Calculated properties

We ran DD-PBE0 on HSE06 geometries on a H interstitial complexed with La at the Zr position (Hᵢ–La_Zr) in zircon-type ZrSiO₄ (charge +1, spin 1/2, about C1 symmetry, nucleus: Si with 4 O at 1.60 to 1.68 Å, 1.68 Å from the atom with the most spin) (remark: this charge is never the stable one; the isotropic part lacks core polarization) and found that its isotropic ²⁹Si hyperfine coupling a is 18.8 MHz and its axial ²⁹Si hyperfine coupling b (A∥ = a + 2b) is -0.80 MHz. When the reaction Ni(tmeda)(C2H5)Cl* + H* → Ni(tmeda)Cl* + C2H6* on Al-terminated NiAl(100) (tmeda: tetramethylethylenediamine) is calculated with harmonic transition-state theory on rev-vdW-DF2 (remark: this method missed its lab check on barriers; an earlier saddle may be higher), the log10 of the backward rate constant in s⁻¹ (300 °C, per site at unit coverages) is -4.9. We ran DD-r2SCAN on an Ir interstitial (Irᵢ) in alpha-Al₂O₃ (lowest formation energy configuration for each q) (remark: the same atoms are lower as another defect; not checked against measurements) and found that its lowest principal value of the elastic dipole (positive if it expands the crystal) (charge +3, Fermi level at the valence band top) is 16.6 eV, its middle principal value of the elastic dipole (positive if it expands the crystal) (charge +3, Fermi level at the valence band top) is 16.6 eV and its highest principal value of the elastic dipole (positive if it expands the crystal) (charge +3, Fermi level at the valence band top) is 63.6 eV. When Y at the Hf position (Y_Hf) in ordered Hf₀.₅Zr₀.₅O₂ (Pc, #7) (polar orthorhombic phase, Hf and Zr in alternate (001) planes, charge +1, spin 1, about C1 symmetry, nucleus: O with 1 Hf at 2.01 Å, 1 Zr at 2.13 Å and 1 Y at 2.40 Å, 2.36 Å from the atom with the most spin) is calculated with HSE06 (remark: a lower, rearranged state exists; the defect's images may have set the spin's place), the principal ¹⁷O hyperfine value (smallest in size) is 5.80 MHz, the principal ¹⁷O hyperfine value (middle in size) is 7.03 MHz, the principal ¹⁷O hyperfine value (largest in size) is -68.3 MHz and the core-polarization part of the isotropic ¹⁷O hyperfine coupling is 21.7 MHz. When gadolinium and fluorine co-doped monoclinic HfO₂ (P21/c) with cation-site and anion-site dopant fractions of 12.5% and 6.25% respectively (σ = 0, single SQS configuration, Hf₂₈Gd₄O₆₀F₄) is calculated with r2SCAN+rVV10, the effective coordination number of F is 2.8 and the mean bond length of F is 2.209 Å. When the aqueous conversion of [CuF3(H2O)3] (octahedral, triplet) to [CuF3(H2O)2] (square pyramidal, singlet) (mass-balanced with liquid-phase water) is calculated with r2SCAN-D4/SMD//B3LYP-D4 with no outer waters (remark: not checked against measurements), the standard Gibbs energy change at 25 °C is 26.4 kJ/mol. We ran harmonic transition-state theory on RPBE//rev-vdW-DF2 on the reaction Ru(dmbd)(CO)3* → Ru(CH3C(CH2)C(CH2)CH2)(CO)3* + H* on Ru(10-15) precovered with 11.8 H per nm² (1.69 nm² cell, dmbd: 2,3-dimethylbutadiene) (remark: an adsorbed state may be short-lived; it may split as it lands; may be too fast, as any rise to the separated fragments isn't counted; the reactant is unbound in this method, so this means little) and found that its log10 of the forward rate constant in s⁻¹ (200 °C) is -6.2, its log10 of the forward rate constant in s⁻¹ (300 °C) is -3.1 and its log10 of the forward rate constant in s⁻¹ (400 °C) is -0.8. When the band of the O-H stretch of hydrogen-bonded OH bonded to Si (one mode per cell) at the reacting site before the step Al-O-H* + Hf(NMe2)4 → Al-O-Hf(NMe2)3* + HNMe2 (earlier: AlMe3 monomer binds at O-H and loses Me as CH4, then H2O replaces the grafted group's Me with OH, releasing CH4 (twice)) on alpha-cristobalite SiO₂ (101) surface carrying 4.9 × 10¹⁴ single silanols/cm² (cell area 1.6 nm²) is calculated with r2SCAN+rVV10 (remark: not checked against measurements), the infrared intensity (per cell, field normal to the surface) is 250 km/mol. When an O atom (bonded to 2 In and 1 Ga; 2.38 Å from the defect) at interstitial H (charge -1; as a hydroxyl; nearest metals Ga at 2.4 Å, In at 2.7 Å, In at 2.8 Å, Ga at 2.8 Å and In at 3.0 Å) in amorphous oxide of In and Ga in the atomic ratio 2:1 is calculated with r2SCAN (remark: such values missed their lab check; a learned potential made the glass; it may ionize in a larger cell; metals trap two of the electrons, and in HSE06 such forms are almost never as stable as charge +1), the quadrupole coupling C_Q of ¹⁷O is 3.90 MHz and the field-gradient asymmetry η is 0.27. When the elementary step CH₂CHCH₂* + O* → CH₂CCH₂* + OH* on Pt(111) is calculated with harmonic transition-state theory on RPBE//rev-vdW-DF2, the log10 of the forward rate constant in s⁻¹ (200 °C, per site at unit coverages) is -2.7, the log10 of the forward rate constant in s⁻¹ (300 °C, per site at unit coverages) is 0.1, the log10 of the forward rate constant in s⁻¹ (400 °C, per site at unit coverages) is 2.1 and the log10 of the backward rate constant in s⁻¹ (300 °C, per site at unit coverages) is 1.3. When an O atom (bonded to 2 In and 1 Ga; 3.26 Å from the defect) at an O vacancy with one H 3.9 Å away (charge -1; as H on metal; the missing O was bonded to 2 In and 1 Zn; the metals nearest to the vacant site are Ga at 1.1 Å, Zn at 1.8 Å, Zn at 2.0 Å, In at 3.3 Å and Zn at 3.4 Å) in amorphous In-Ga-Zn-O (In:Ga:Zn = 3:1:1) is calculated with r2SCAN (remark: such values missed their lab check; a learned potential made the glass; it may ionize in a larger cell; metals trap two of the electrons, and in HSE06 such forms are almost never as stable as charge +1), the quadrupole coupling C_Q of ¹⁷O is -3.67 MHz and the field-gradient asymmetry η is 0.69. We ran r2SCAN on HSE06 geometries on Zr at the Hf position complexed with In at the Hf position (Zr_Hf–In_Hf) in m-HfO₂ (charge +1, spin 1, about C1 symmetry, nucleus: Hf with 7 O at 2.07 to 2.19 Å, 3.71 Å from the atom with the most spin) and found that its net spin on the atom (in its Voronoi cell) is -0.017 electrons. When the reaction C2H5* → CH3* + CH2* on Al/Ru-terminated RuAl(110) is calculated with rev-vdW-DF2 (remark: this method missed its lab check), the activation barrier from the adsorbed reactant is 1.11 eV. We ran r2SCAN+rVV10 on an MFM capacitor at V = 0 (film: Pca21 Hf₀.₅Zr₀.₅O₂ (001), both electrodes: TiN (111) with Ti termination) (8 cation planes (ordered alloy), rock-salt TiN under strain to fit the film, abrupt single-domain interfaces, polarization taken relative to cubic fluorite, Ru for the metal of the electrode's first plane at the top interface, polarized away from the top interface) (remark: not checked against measurements; the film became distorted at an interface) and found that its out-of-plane electric field in the film (negative if it opposes the polarization) is -5.6 MV/cm. When a P-stacked heterobilayer of GaSe-structured AlSe over PtSe₂ with the AbC AbbA stacking sequence (sites labeled bottom to top, uppercase for anions and lowercase for cations, strained to the same lattice parameter) is calculated with optB86b-vdW (remark: not checked against measurements; sensitive to the choice of valence shells), the interlayer spacing between the facing atomic planes is 3.076 Å. When an O atom (bonded to 3 Ga at 1.87 to 1.90 Å) in amorphous Ga2O3 (defect-free, quenched sample 7) is calculated with LAK on r2SCAN geometries (remark: such values missed their lab check; a learned potential made the glass), the quadrupole coupling C_Q of ¹⁷O is 6.16 MHz.